First-principles data

Q: What does HISS give for MgSiO3 post-perovskite (#63) (shear strain of +1.12% between the [010] and [100] directions)?
A: The wavenumber of the lowest-lying optical phonon at the Brillouin zone centre (negative if imaginary) is 210.5 cm^-1.

Task: estimate the DD-r²SCANH result for Al2Se5 (C2/m) (-2% uniaxial strain along [010]).
Answer: theoretical min. direct gap 2.636 eV

Q: What does HSE06 give for tetragonal Ir2FeMo (#119) (remark: without LO-TO splitting)?
A: The highest Γ-point phonon frequency is 208 cm^-1.

Q: What does PBEsol give for hexagonal Al2Pd4YLa (#187) (remark: without LO-TO splitting)?
A: The highest Γ-point phonon frequency is 290 cm^-1.

Q: What does r2SCAN give for monoclinic Ir6TiHfSc4 (#12) ((100) biaxial strain, ε = -1%)?
A: The lattice constant a is 8.886 angstrom, the unit-cell edge length b is 6.745 angstrom, the lattice constant c is 6.869 angstrom, the D_calc is 13.25 g/cm3, the average nearest-neighbor distance ⟨d_NN⟩ is 2.723 angstrom and the shortest Sc–neighbor distance in the first coordination shell is 2.751 angstrom.

Task: estimate the SevenNet-l3i5 (machine-learned potential) result for monoclinic AgRbAsCl6 (#5).
Answer: formation energy per atom -0.91 eV atom⁻¹

Task: estimate the r2SCAN result for Ba6ZrSe5S3 (Fmm2).
Answer: ⟨ε_∞⟩ 4.666 and n_avg (long-wavelength limit, mean over directions) 2.160

Task: estimate the optPBE-vdW result for tetragonal ScY4 (#87).
Answer: V/N 30.6 Å³ per atom